DFT results

Q: What does r2SCAN meta-GGA give for the carbon self-interstitial complexed with the oxygen interstitial in 4H-SiC (P6_3mc) (4H polytype, charge +2, Cs symmetry, atom: the defect's C, with 2 C and 1 Si as neighbours) (remark: further local modes may be missing)?
A: The highest local vibrational mode (LVM) frequency with only this atom allowed to move is 1292 cm^-1, the Einstein wavenumber along the intermediate principal axis (all other atoms fixed) is 898 cm^-1 and the lowest principal Einstein frequency of the atom with the rest of the lattice held fixed is 574 cm^-1.